Q: What does PBEsol ΔSCF on r2SCAN+rVV10 geometries give for a surface Si atom (bonded to 4 N; 2.7 Å below the surface's top heavy atom; one of 9 alike) of β-Si3N4(0001) with 6.0 F and 6.0 NH per nm² (remark: its lab check passed, but had no case like this)?
A: The Si 2p3/2 photoelectron peak position on a vacuum-referenced binding-energy scale calibrated with one experimental line is 106.75 eV.

Q: What does DFT-r2SCAN give for cleavage fracture on a (111) plane decorated with Li_Al substitutional defects in Al (space group Fm3̄m, #225) (Li coverage 3.63 atoms nm⁻² or 1 per 4 primitive 1×1 cells, no net cell charge, cleavage through a 2.30 Å interlayer gap)?
A: The unrelaxed E_sep (opening δ = 2.2 Å) is 1.575 J/m² and the unrelaxed cleavage energy at full separation is 1.760 J/m².

Q: What does r2SCAN + Kubo-Greenwood on PBEsol geometries give for randomly distributed Al vacancies in AuAl (space group P2₁/m, #11) (c = 6.0/100 per lattice site, or 12% relative to Al sites only, static ions, directional average) (remark: not checked against measurements; the perfect host distorts too; a cell changed shape, which a film might not allow)?
A: The ρ0 is 45.8 μΩ-cm and the concentration-normalised residual resistivity of the defects is 7.6 μΩ cm per % of sites.

Task: estimate the ωB97M-V/SMD//B3LYP-D4 with no outer waters result for aqueous [Co(C3H3O4)(H2O)5]⁺ (octahedral, quartet, ligand bound by 1 carboxyl O, protonated at carboxyl O; ligand, in any protonation state: malonate).
Answer: HOMO energy -10.245 eV, LUMO eigenvalue (state may have diffuse character) 0.450 eV, implicit solvation energy -413.5 kJ mol⁻¹ and magnitude of the dipole moment with the center of mass as origin 19.92 D

Task: estimate the r2SCAN molecular dynamics result for the recoil ejection of Cl from the surface of chlorinated monoclinic HfO2(-111), with 2.3 terminal Cl and 6.9 bridging Cl per nm² (kick 25° from the outward normal at a random open azimuth to the Cl atom, which has 1 Cl-Hf bond to the surface and is outermost, 1.31 nm² cell at 0 K) (remark: not checked against measurements).
Answer: estimated outward kinetic energy Ek retained by the chlorine atom after ejection by a recoil of 6.752 eV 0.62 eV and estimated outward kinetic energy Ek retained by the chlorine atom after ejection by a recoil of 8.483 eV 1.94 eV

Q: What does r2SCAN on r2SCAN+rVV10 geometries give for a polar o-phase (Pca21) Hf₀.₅Zr₀.₅O₂ (111) film with 4 layers of metal ions and vacuum on both sides (spontaneous polarization along c, Hf/Zr/Hf/Zr plane sequence, 4 H₂O/45 Å² adsorbed on each face, 1 H⁺/45 Å² shifted from the + face to the − face) (remark: not checked against measurements; some molecules are loosely bound and turn easily; sensitive to the arrangement of H)?
A: The vacuum level of the positively polarized surface relative to the negatively polarized surface is 0.61 eV.

Task: estimate the B2GP-PLYP-D3(BJ)//ωB97X-D3(BJ) result for the gas-phase dissociative electron attachment e⁻ + YCl2(NEtMe) → YCl2⁻ + NEtMe (remark: not checked against measurements).
Answer: 0 K thermochemical limit for the reaction 2.27 eV

Task: estimate the B2GP-PLYP-D3(BJ)//ωB97X-D3(BJ) result for the gas-phase dissociative ionization e⁻ + TiCp(OH) → TiCp⁺ + OH + 2 e⁻ (remark: not checked against measurements).
Answer: 0 K thermochemical limit for the reaction 11.05 eV

Task: estimate the transition-state theory on CCSD(T)//PBE0-D3(BJ) result for the gas-phase reaction MoCp2H2 + NH3 → MoCp2H(NH2) + H2 (remark: not checked against measurements; the barrier from the reactants' complex may be much higher).
Answer: log10 k_eff (s⁻¹) per molecule at 100 Pa co-reactant pressure and 200 °C -26.9, log10 k_eff (s⁻¹) per molecule at 100 Pa co-reactant pressure and 300 °C -21.6 and log10 k_eff (s⁻¹) per molecule at 100 Pa co-reactant pressure and 400 °C -17.8

Task: estimate the RPBE//rev-vdW-DF2 result for the reaction PtF6(g) + 5/2 SiH2Cl2(g) → PtSi(s) + 3/2 SiF4(g) + 5 HCl(g) (remark: this method missed its lab check, putting depositions too far uphill).
Answer: ΔEel for the reaction -13.25 eV, ΔrG at 200 °C, pi = 1 bar for every gas -14.93 eV, ΔrG at 300 °C, pi = 1 bar for every gas -15.27 eV and ΔrG at 400 °C, pi = 1 bar for every gas -15.61 eV

Q: What does DFT-r2SCAN give for a cobalt dopant on a gallium site (Co(Ga)) in GaN (total magnetization (μB): 5 for q = +1, 4 for q = 0) (remark: such values missed their lab check)?
A: The lattice relaxation energy in charge state +1, starting from the relaxed structure of charge state 0 is 0.34 eV, the S (q = +1, from the q = 0 geometry) is 5.4, the effective phonon frequency ħΩ for charge state +1 in the +1/0 configuration coordinate diagram is 52 meV, the lattice relaxation energy in charge state 0, starting from the relaxed structure of charge state +1 is 0.36 eV, the S (q = 0, from the q = +1 geometry) is 5.6 and the effective phonon frequency ħΩ for charge state 0 in the +1/0 configuration coordinate diagram is 54 meV.

Q: What does ωB97X-D3(BJ) give for gaseous TiFCl (name: chlorofluorotitanium)?
A: The vibrational zero-point energy is 0.072 eV.

Task: estimate the DD-PBE0 on HSE06 geometries result for palladium on a lattice site (Pd(Si)) in Si (charge -1, spin 1/2, about C1 symmetry, nucleus: Si with 3 Si at 2.34 to 2.37 Å and 1 Pd at 2.35 Å, 2.35 Å from the atom with the most spin) (remark: not the lowest state that a search found; the ground state is unsure; rough, as it's sensitive to the k-mesh; the isotropic part lacks core polarization).
Answer: isotropic hyperfine interaction with the ²⁹Si nucleus -121 MHz and silicon-29 dipolar hyperfine coupling constant (A∥ − A_iso)/2 -18.2 MHz

Task: estimate the DFT-HSE06 result for CaPdIn₄ (space group Cmcm, #63) (at the r2SCAN equilibrium geometry, lattice constants ordered a < c < b).
Answer: product of bulk resistivity and electron mean free path for current along a, with constant mean free path 13.0 ×10⁻¹⁶ Ω m², product of bulk resistivity and electron mean free path for current along b, with constant mean free path 20.7 ×10⁻¹⁶ Ω m², product of bulk resistivity and electron mean free path for current along c, with constant mean free path 17.1 ×10⁻¹⁶ Ω m² and ρλ product (constant mean free path, from the direction-averaged conductivity) 16.3 ×10⁻¹⁶ Ω m²

Task: estimate the HSE06 on r2SCAN geometries result for an O atom (bonded to 2 In and 2 Zn; to 2 In and 1 Zn without the defect; 3.40 Å from the defect) at an O vacancy (charge +2; the missing O was bonded to 1 In, 1 Ga and 1 Zn; nearest metals Zn at 2.2 Å, Ga at 3.0 Å, Zn at 3.4 Å, In at 3.4 Å and Zn at 3.4 Å) in InGaZnO₄ (amorphous, low density, 5.24 g/cm³) (remark: such values missed their lab check; a learned potential made the glass; the structure isn't a minimum in HSE06; includes a lasting rearrangement of the glass).
Answer: NQCC C_Q for ¹⁷O 3.16 MHz

Q: What does rev-vdW-DF2 give for In/1H-TaS₂ monolayer with one upper-face S monovacancy (one In atom, no substrate) (as adsorbed, incident from above) (remark: the same calculation in r2SCAN+rVV10 missed its lab check)?
A: The z − z_mid, with z_mid the mid-plane of the sheet is 3.03 Å.